DFT results

- low-density a-InGaZnO4 (ρ = 4.75 g/cm³), O atom (bonded to 2 In and 2 Zn; 3.84 Å from the defect) at an O vacancy (charge 0; the missing O was bonded to 2 In, 1 Ga and 1 Zn; nearest metals Zn at 1.8 Å, Ga at 1.9 Å, In at 2.6 Å, In at 2.6 Å and Ga at 3.3 Å): HSE06 on r²SCAN geometries (remark: such values missed their lab check; a learned potential made the glass) C_Q (e²qQ/h) of ¹⁷O 2.56 MHz
- amorphous Ga2O3, O atom (bonded to 3 Ga; 3.33 Å from the defect) at interstitial H (charge -1; as a hydroxyl; nearest metals Ga at 2.4 Å, Ga at 2.7 Å, Ga at 3.6 Å, Ga at 3.7 Å and Ga at 3.7 Å): HSE06 on r²SCAN geometries (remark: such values missed their lab check; a learned potential made the glass; metals trap two of the electrons, and in HSE06 such forms are almost never as stable as charge +1; the sign means little, as η is near 1) C_Q (e²qQ/h) of ¹⁷O 4.68 MHz
- amorphous phase of In-Ga-Zn-O with 2:1:1 cation stoichiometry, O atom (bonded to 1 In, 2 Ga and 1 Zn at 1.90 to 2.27 Å), defect-free, melt-quenched sample 7: r²SCAN with semicore states (remark: such values missed their lab check; a learned potential made the glass) C_Q (e²qQ/h) of ¹⁷O 4.30 MHz
- amorphous phase of In-Ga-Zn-O with 1:4:1 cation stoichiometry, O atom (bonded to 2 In and 2 Ga; 3.52 Å from the defect) at interstitial H (charge +1; as a hydroxyl; nearest metals Ga at 2.4 Å, Ga at 2.5 Å, Ga at 2.6 Å, Ga at 2.6 Å and In at 2.7 Å): LAK on r²SCAN geometries (remark: such values missed their lab check; a learned potential made the glass) C_Q (e²qQ/h) of ¹⁷O 1.92 MHz
- amorphous phase of In-Ga-Zn-O with 1:2:1 cation stoichiometry, O atom (bonded to 2 Ga and 1 Zn; 2.73 Å from the defect) at an O vacancy holding two H (charge 0; as two H on metals; the missing O was bonded to 1 In, 2 Ga and 1 Zn; nearest metals Zn at 1.9 Å, Ga at 2.0 Å, In at 2.2 Å, Ga at 3.0 Å and Ga at 3.2 Å): LAK on r²SCAN geometries (remark: such values missed their lab check; a learned potential made the glass; includes a lasting rearrangement of the glass) C_Q (e²qQ/h) of ¹⁷O 4.72 MHz
- amorphous form of In2O3, O atom (bonded to 4 In; 2.78 Å from the defect) at interstitial H (charge -1; as H on metal; nearest metals In at 1.9 Å, In at 1.9 Å, In at 2.6 Å, In at 2.6 Å and In at 3.8 Å): HSE06 on r²SCAN geometries (remark: such values missed their lab check; a learned potential made the glass; usually not the lowest form at this charge) C_Q (e²qQ/h) of ¹⁷O -2.71 MHz
- amorphous phase of In-Ga-Zn-O with 3:1:2 cation stoichiometry, O atom (bonded to 2 In and 1 Zn at 1.96 to 2.22 Å), defect-free, melt-quenched sample 6: LAK on r²SCAN geometries (remark: such values missed their lab check; a learned potential made the glass; the sign means little, as η is near 1) C_Q (e²qQ/h) of ¹⁷O 4.23 MHz
- amorphous oxide of In and Ga in the atomic ratio 3:1, O atom (bonded to 2 In and 1 Ga at 1.84 to 2.16 Å), defect-free, melt-quenched sample 3: LAK on r²SCAN geometries (remark: such values missed their lab check; a learned potential made the glass) C_Q (e²qQ/h) of ¹⁷O 4.89 MHz
- amorphous phase of In-Ga-Zn-O with 5:1:6 cation stoichiometry, O atom (neighbours Zn at 1.98 Å (which has 4 O), In at 2.07 Å (4 O), Zn at 2.09 Å (4 O), Zn at 2.13 Å (4 O); 2.54 Å from the defect) at an O vacancy (charge +2; the missing O was bonded to 2 In and 2 Zn; nearest metals In at 2.5 Å, Zn at 2.6 Å, Zn at 2.6 Å, Zn at 2.6 Å and In at 2.7 Å): LAK on r²SCAN geometries (remark: such values missed their lab check; a learned potential made the glass) C_Q (e²qQ/h) of ¹⁷O -3.36 MHz, quadrupolar asymmetry 0.65